First-principles data

## SrGa2Te4 (Cccm), (0 1 0) facet
r²SCAN results
surface energy σ: 0.33 J/m2

## V6Si5 (Ibam), (1 4 1) facet
r²SCAN results
surface energy σ: 2.35 J/m2

## Y2IrGa8 (P4/mmm), (001) surface
r²SCAN results
surface energy σ: 0.85 J/m2

## PbZn16Si7O40 (Cm), (22-1) surface
r²SCAN results
surface energy σ: 0.67 J/m2

## PrCrGe3 (P63/mmc), (0001) facet
r²SCAN results
surface energy σ: 1.05 J/m2

## antiperovskite Mn3SnN, (1 1 1) facet
r²SCAN results
surface energy σ: 1.09 J/m2

## zirconium digermanide (Cmcm), (0 2 1) facet
r²SCAN results
surface energy σ: 1.11 J/m2

## Sr2Rh3P3 (Immm), (0 1 5) facet
r²SCAN results
surface energy σ: 0.75 J/m2